Computed values

At the r2SCAN level, CaCu2F9 (P321) shows an electron mass m* in the basal (ab) plane of 20 m0.
At the r2SCAN + SOC level, monoclinic C<sub>6</sub>H<sub>8</sub>FeKN<sub>3</sub>O<sub>10</sub> (P2/c) shows a Fe orbital magnetic moment (spin quantization axis along [1 0 −0.69]) of 0.040 μ_B and a Fe orbital magnetic moment (spin quantization axis along [1 0 0.69]) of 0.030 μ_B.
According to r2SCAN, orthorhombic Ir<sub>4</sub>CaBa<sub>2</sub>Ge<sub>4</sub> (Cmcm) has a ρλ product along the least favorable axis of 93.6 ×10⁻¹⁶ Ω m².
At the r2SCAN+rVV10 level, monoclinic In<sub>2</sub>Tl<sub>3</sub>KBr<sub>6</sub> (C2/m) shows a shortest K–Br bond length of 3.24 Å, a shortest In–Br bond length of 3.27 Å and a shortest Tl–Br bond length of 3.29 Å.
At the r2SCAN level, orthorhombic Au<sub>5</sub>Ba<sub>6</sub>P (Immm) shows a 450 nm reflectance of 26 %, a 550 nm reflectance of 38 %, a 633 nm reflectance of 47 % and a 650 nm reflectance of 48 %.
According to r2SCAN, orthorhombic Be<sub>3</sub>Cs<sub>2</sub>S<sub>4</sub> (Ibam) has a cell volume per atom of 21.7 A^3/atom.
According to r2SCAN, Ba7Ir6O19 (C2/m) has a total magnetic moment per atom of 0.00 Bohr magnetons per atom.
At the r2SCAN level, Y6Fe2Ge (Immm) shows a cell volume per atom of 25.4 A^3/atom.
According to r2SCAN, tetragonal Ir<sub>5</sub>Co<sub>4</sub> (I4/mmm) has an elastic constant C<sub>11</sub> of 452 GPa, an elastic constant C<sub>12</sub> of 131 GPa, an elastic constant C<sub>13</sub> of 196 GPa, an elastic constant C<sub>33</sub> of 410 GPa, an elastic constant C<sub>44</sub> of 178 GPa and an elastic constant C<sub>66</sub> of 93.6 GPa.
At the r2SCAN level, tetragonal Fe<sub>5</sub>VNb<sub>2</sub>B<sub>2</sub> (P4/mbm) shows a cell volume per atom of 11.0 A^3/atom.
At the r2SCAN level, Y2Pd4ZnGa3 (P-4m2) shows a CIELAB lightness of 82, a redness (a*) of 0.00, a CIELAB b* (+ yellow, − blue) of 21 and a metric chroma C*<sub>ab</sub> of 21.
According to HSE06, monoclinic ThBeAcN<sub>3</sub> (P2<sub>1</sub>/m) has a theoretical minimum direct band gap of 1.68 eV, a theoretical band gap with SOC of 1.30 eV and a theoretical SOC-corrected minimum direct gap of 1.66 eV.
At the r2SCAN level, triclinic Au<sub>3</sub>Ag<sub>5</sub>S<sub>4</sub> (P1) shows an electron effective mass of 0.43 m0.
According to r2SCAN, orthorhombic VEu<sub>2</sub>SbO<sub>7</sub> (Ima2) has an electronic density of states at the Fermi level N(E<sub>F</sub>) of 0.92 per eV per atom.
According to r2SCAN shifted to the HSE06 gap, monoclinic OsK<sub>2</sub>Rb<sub>2</sub>O<sub>4</sub> (C2/m) has a zero-frequency electronic refractive index of 1.86, an optical permittivity ε<sub>opt</sub> of 3.46, a n(589 nm) of 1.94, a long-wavelength Δn of 0.184, a birefringence at 589 nm of 0.221 and a direct absorption edge (α = 1 μm⁻¹) of 2.23 eV.
According to r2SCAN+rVV10, orthorhombic BiRb<sub>4</sub>H (Cmcm) has a per-atom electron population of the occupied Rb(4p) states of 6.0, a band center ε_4p − E<sub>VBM</sub> of occupied Rb states of -12.51 eV, a per-atom electron population of the occupied Bi(6s) states of 1.8, a band center ε_6s − E<sub>VBM</sub> of occupied Bi states of -9.04 eV, a per-atom electron population of the occupied Bi(6p) states of 4.7 and a band center ε_6p − E<sub>VBM</sub> of occupied Bi states of -0.47 eV.
According to r2SCAN + SOC, monoclinic Si<sub>6</sub>O<sub>7</sub>Cl<sub>10</sub> (P2<sub>1</sub>/m) has an energy separation of the spin-split valence bands of 0.00 meV, a coefficient α of the SOC-induced valence-band spin splitting of 0.00 eV Å, a spin splitting of the conduction band of 0.00 meV and a spin-splitting strength α in the conduction band of 0.00 eV Å.
At the r2SCAN+U level, Co3O5F (P2/m) shows a mean atoms-in-molecules (AIM) basin volume for Co of 6.8 Å³, a mean atoms-in-molecules (AIM) basin volume for O of 9.8 Å³ and a mean atoms-in-molecules (AIM) basin volume for F of 9.6 Å³.
At the r2SCAN level, trigonal Ga<sub>2</sub>Mn<sub>3</sub>VC<sub>2</sub> (P3m1) shows a shortest Mn–C bond length of 1.98 Å, a shortest V–C bond length of 2.00 Å and a shortest Mn–Ga bond length of 2.65 Å.
At the r2SCAN level, Na2NpO4 (Pbam) shows a shortest Np–O bond length of 1.89 Å and a shortest Na–O bond length of 2.35 Å.
At the r2SCAN level, LaAg (Pnma) shows a daylight transmittance of a 10 nm film of 38 %, a spectral width of the hyperbolic regime of 0.00 eV and a ⟨ε<sub>2</sub>^inter⟩ (800–2500 nm) of 45.
At the r2SCAN level, hexagonal Al<sub>3</sub>Pd<sub>2</sub>CoHf<sub>3</sub> (P-62m) shows a Co quadrupolar coupling constant C<sub>Q</sub> (absolute value) of 41.2 MHz, a Co NQR frequency ν<sub>NQR</sub> (highest line) of 8.82 MHz, a V<sub>zz</sub>(Pd) of 16.1 ×10²¹ V/m², an asymmetry parameter of the electric field gradient at Pd of 0.00, a Pd quadrupolar coupling constant C<sub>Q</sub> (absolute value) of 257 MHz and a Pd NQR frequency ν<sub>NQR</sub> (highest line) of 77.1 MHz.
According to r2SCAN, rhombohedral SnAu<sub>4</sub>Ag<sub>2</sub>Ca (R-3m) has an interband contribution to ε<sub>2</sub> at 0.5 eV of 44, an interband contribution to ε<sub>2</sub> at 0.75 eV of 61, an interband contribution to ε<sub>2</sub> at 1 eV of 61, an interband contribution to ε<sub>2</sub> at 1.25 eV of 48, an interband contribution to ε<sub>2</sub> at 1.5 eV of 39 and an interband contribution to ε<sub>2</sub> at 2 eV of 21.
According to r2SCAN, trigonal Ta<sub>4</sub>Ca<sub>5</sub>O<sub>15</sub> (P-3c1) has a cohesive energy E<sub>c</sub> including the spin-orbit interaction of 6.73 eV atom⁻¹.